DFT results

TiVO3 (R3c)
functional: TASK
remark: not the ground state
largest spin moment on one atom: 2.440 μB